Simulation summary

## the Si-terminated fluorite CoSi2(111) / 3 atomic planes of Ta-terminated rock-salt TaN(111) / Si-terminated fluorite CoSi2(111) junction, listed from the bottom up, matched at 9:13:9 surface cells, strained by up to 0.4%, each crystal's close-packed rows turned from the last one's by 14° then 14°, the two leads aligned
PBEsol results
remark: the same calculation in r2SCAN missed its lab check; an idealized interface
work of adhesion, TaN and upper CoSi2: 4.12 J m-2

## gas-phase reaction GaF3 + H2S → GaF2(SH) + HF
transition-state theory on PBE0-D3(BJ) results
remark: not checked against measurements; the saddle lies below the separated products; the reactants first form a complex; the barrier from the reactants' complex may be much higher; at the collision or kT/h limit
log10 of the rate per molecule in s⁻¹ at a co-reactant partial pressure of 100 Pa and 200 °C: 6.9

## second intermediate in the aqueous oxidation of the Si-As bond of SiH2(OH)-AsH2 (a cluster model of arsenic-doped silicon) by peracetic acid, 3 further explicit waters, etchant at 1 mol/L, multistep oxidation; at this point: adduct after the oxidant has split
B3LYP-D4/C-PCM results
Si–As distance to the leaving group: 2.465 Å

## wurtzite CdSe (space group P6_3mc), interstitial Mg atom
HSE06 results
remark: a further charge may be stable; a lower state may be missing; this method missed its lab check
highest stable charge state: 2 e
lowest stable charge state: 0.00 e